Calculated properties

With r2SCAN meta-GGA, we obtain for NiRu3P2 (#26) a Ru–P nearest-neighbor distance of 2.24 Å and a Ni–P nearest-neighbor distance of 2.28 Å.

Calculations on BaUMoO6 (#15) with r2SCAN+U yield a Mo–O nearest-neighbor distance of 1.95 Å, a U–O nearest-neighbor distance of 2.05 Å and a Ba–O nearest-neighbor distance of 2.71 Å.

With r2SCAN meta-GGA, we obtain for Nb4SiC2As (#187) a Nb–C nearest-neighbor distance of 2.23 Å, a Nb–Si nearest-neighbor distance of 2.65 Å and a Nb–As nearest-neighbor distance of 2.66 Å.

Calculations on C6H10ClN3 (#15) with r2SCAN+rVV10 yield a H–N nearest-neighbor distance of 1.02 Å, a C–H nearest-neighbor distance of 1.08 Å, a C–N nearest-neighbor distance of 1.33 Å and a H–Cl nearest-neighbor distance of 1.99 Å.

Calculations on KCaPuCl6 (#163) with r2SCAN+rVV10 yield a Ca–Cl nearest-neighbor distance of 2.73 Å, a Pu–Cl nearest-neighbor distance of 2.73 Å and a K–Cl nearest-neighbor distance of 3.10 Å.

With r2SCAN meta-GGA, we obtain for Cu3SnBr2F6 (#12) a Cu–F nearest-neighbor distance of 1.95 Å, a Sn–F nearest-neighbor distance of 1.95 Å and a Cu–Br nearest-neighbor distance of 2.29 Å.

With r2SCAN meta-GGA, we obtain for BaPdPtSn2 (P4/nmm) a Pd–Sn nearest-neighbor distance of 2.70 Å, a Pt–Sn nearest-neighbor distance of 2.71 Å and a Ba–Pd nearest-neighbor distance of 3.54 Å.

Calculations on ZrPdAu2 (#59) with r2SCAN meta-GGA yield an Au–Au nearest-neighbor distance of 2.83 Å and a Zr–Pd nearest-neighbor distance of 2.85 Å.